| Compound | Symmetry | Method | Remark | Theoretical energy gap [eV] |
|---|---|---|---|---|
| NaCdVCl6 | P-31c | HSE06 hybrid DFT | - | 2.99 |
| Tl3HoI6 | C2 | HSE06 hybrid DFT | 4f levels left out | 3.26 |
| NaCuCrSe3 | P21/m | HSE06 hybrid DFT | - | 0.00 |
| tetragonal KLi<sub>2</sub>RbSe<sub>2</sub> | P4mm | HSE06 hybrid DFT | - | 3.44 |
| Cs2KVOF5 | I4mm | HSE06 hybrid DFT | - | 4.17 |
| monoclinic AuBi<sub>2</sub>O<sub>6</sub>Pd | P2<sub>1</sub>/c | HSE06 hybrid DFT | - | 1.36 |
| monoclinic CuFe<sub>2</sub>Li<sub>3</sub>O<sub>6</sub> | C2/m | HSE06 hybrid DFT | - | 2.08 |
| monoclinic C<sub>18</sub>H<sub>14</sub>ClNO<sub>3</sub> | P2<sub>1</sub> | r²SCAN+rVV10 | - | 3.55 |
| Y2RuZn6 | P-3m1 | r2SCAN meta-GGA | - | 0.00 |
| orthorhombic BrClLa | Cmcm | HSE06 hybrid DFT | - | 0.00 |
| trigonal CrF<sub>6</sub>LiSr | P312 | HSE06 hybrid DFT | - | 5.97 |
| orthorhombic Hf<sub>2</sub>MgN<sub>3</sub> | Pnma | HSE06 hybrid DFT | - | 0.00 |